1. amorphous Si3N4 film surface with NH2 and NH site densities of 4.3 and 4.3 nm⁻², respectively, reaction C3H4F3S* → C3H3F3 + S* + H* at a full inhibitor layer of CF3C2H4SH (bound by CF3C2H4SH + NH2* → C3H4SF3* + NH3; 3.4 per nm²), cell footprint 1.16 nm²: r2SCAN+rVV10 (remark: one patch of a glass that a learned potential made; the slab has a lower form) Bader charge of the reacting N atom at the transition state -1.80 e, Bader charge of the reacting S atom at the transition state -1.09 e, Bader charge of the reacting H atom at the transition state 0.45 e
2. TiN(100) (clean surface), reaction C5H13O2Si* + H2 → C5H14O2Si + H* at a full inhibitor layer of trimethoxy(propyl)silane (bound by Si(nPr)(OMe)3 → SiC5H13O2* + CH3O*; 1.7 per nm²), cell footprint 1.78 nm²: r2SCAN+rVV10 Bader charge of the reacting N atom at the transition state -1.60 e, Bader charge of the reacting Si atom at the transition state 3.10 e
3. clean Mo(110) surface, reaction [C6H5N]H* + TaCl5 → [C6H5N]TaCl4* + HCl at a full inhibitor layer of aniline (bound by aniline → C6H6N* + ½ H2; 2.6 per nm²), cell footprint 1.54 nm²: r2SCAN+rVV10 Bader charge of the reacting N atom at the transition state -1.33 e, Bader charge of the reacting H atom at the transition state 0.41 e, Bader charge of the reacting Ta atom at the transition state 2.55 e, Bader charge of the reacting Cl atom at the transition state -0.53 e
4. otherwise H-terminated AlN(0001), reaction GaH(g) + NH2* → NH(GaH2)* (insertion in a surface bond) at a surface Al atom, θ_H = 0.75 ML, neighbouring Al site occupied by H, cell area 1.00 nm²: r2SCAN+rVV10 (remark: the surface rearranged as it relaxed) Bader charge of the reacting N atom at the transition state -1.59 e, Bader charge of the reacting H atom at the transition state 0.03 e, Bader charge of the reacting Ga atom at the transition state 0.92 e